First-principles data

Sc2O2(TeO3) (P2_1/c) by DFT (r2SCAN) => heat of formation -2.8 eV atom⁻¹
NbGa15Bi8P8 (C2) by r2SCAN+rVV10 => V/N 25 Å³ per atom
MnAlSiO5 (Pnnm), gap: HSE06, wavelength: 589, thickness: 500 by r2SCAN+U with independent particles and HSE06's gap, at long wavelengths => n(0) (IPA) 1.74, long-wavelength birefringence in the independent-particle approximation 0.118
KAsO2NH (R-3) by hybrid DFT (HSE06) => calculated minimum vertical gap between the valence and conduction bands 5.75 eV
Ba2ZnN2 (I4/mmm) by r2SCAN+rVV10 => calculated electronic band gap 0.7 eV
Th2S3-type Ti2O3 by DFT (r2SCAN) => shear modulus G 162 GPa, Young's modulus 403 GPa [experimental value: Ti2O3 (α-Al2O3 type, R-3c): shear modulus 93.92 GPa (300 K, Hill average of single-crystal constants, ultrasonic pulse)]
Sc10Ge3Sb3 (Amm2) by DFT (r2SCAN) => bulk elastic modulus 85 GPa
Mn4FeGe (P-6m2) by DFT (r2SCAN) => net magnetic moment μ 1.6 Bohr magnetons per atom
Mn3Co8Si5 (Pm-3m), isolated Ru solute atom by DFT (r2SCAN) => solution energy of Ru on the Co site -0.40 eV, solution energy of Ru on the Co site at saturation 0.53 eV, misfit volume of substitutional ruthenium on the cobalt sublattice 4.5 Å³
Ba2Ti6O13 (C2/m), (100) slab by DFT (r2SCAN) (remark: may be polar) => surface formation energy 0.9 J m-2
PdAl8Si7O28 (P1) by DFT (r2SCAN) => heat of formation -2.9 eV atom⁻¹
Al3TiN4 (Pm-3m) by DFT (r2SCAN) (remark: the magnetic order is undecided) => maximum local magnetic moment 0.14 μ_B, magnetization 0.04 T, magnitude of the spin polarization at the Fermi level 8 %, energy gain of the FM state over the most stable alternative spin configuration 1 meV per magnetic atom
Sc7Pd2Te2 (Imm2) by DFT (r2SCAN) => heat of formation -0.8 eV atom⁻¹
Mg3ZnTe4 (P-4m2) by G0W0 with spin-orbit coupling => calculated electronic band gap 3.2 eV
Ag2InAlSe4 (I-4) by hybrid DFT (HSE06) => net magnetic moment μ 0.0 Bohr magnetons per atom
Ti15WSi16 (Cm) by DFT (r2SCAN) => mass density 4.79 g/cm^3, energy above the convex hull of competing phases 18 meV per atom, cohesion energy 5.53 eV atom⁻¹, D(E_F) 0.36 per eV per atom
beta-GaO(OH) (Pmn2_1), (120) slab by r2SCAN+rVV10 => surface formation energy 1.2 J m-2
Sc2MoO6 (P321), (01-11) slab by DFT (r2SCAN) => surface formation energy 1.0 J m-2
ScIr5 (Cmmm) by DFT (r2SCAN) => heat of formation -0.4 eV atom⁻¹
rhombohedral LaCuO3 by HSEsol => calculated minimum vertical gap between the valence and conduction bands 2.34 eV, mass density 7.50 g/cm^3, energy above the convex hull of competing phases 38 meV per atom
ordered Mg0.75Hg0.25Te (P-43m), Ge_Te by the study of a defect (r2SCAN+rVV10, along one configuration coordinate) => Huang-Rhys factor of the defect 212.0
Bi4As3Te (Pm) by r2SCAN+rVV10 => calculated electronic band gap 0.0 eV
Mg4TeSe3 (Pmn21), (210) surface by r2SCAN+rVV10 => surface formation energy 0.5 J m-2
BaPtGe (P2_13), (110) slab by DFT (r2SCAN) => r2SCAN molecular adsorption energy of H2 -0.08 eV
BeCdSi2P4 (I-4) by r2SCAN+rVV10 => mass density 3.34 g/cm^3, energy above the convex hull of competing phases 46 meV per atom, cohesion energy 3.95 eV atom⁻¹
CuTe2 (Pa-3), (100) surface by DFT (r2SCAN) => E_ads(O) from r2SCAN 1.561 eV, ΔE_ads(OOH) at the r²SCAN level 4.38 eV, r²SCAN adsorption energy difference ΔE_O − ΔE_OOH -2.82 eV
LaCu2O4 (C2/c) by hybrid DFT (HSE06) => heat of formation -1.7 eV atom⁻¹
RhSe2Cl7 (P2_1/c), Sr_Rh by r2SCAN+rVV10, against HSE06's band edges => defect donor level below the conduction band edge 2.14 eV, acceptor level above the VBM 1.96 eV, deepest defect level measured from the nearest band edge 1.29 eV
Ca2AlVO5 (Ima2), v_O^{0} by DFT (r2SCAN) => total magnetic moment change ΔM upon vacancy formation 0.00 μ_B
Hg16Cd15MoO16Se16 (P1) by DFT (r2SCAN) => heat of formation -0.6 eV atom⁻¹
Rb3LaSb2O6 (P-3m1) by DFT (r2SCAN) => heat of formation -2.1 eV atom⁻¹
Ba5Si8O21 (C2/c), (100) slab by r2SCAN+rVV10 => E_ads of H2O (this calculation's functional) -1.45 eV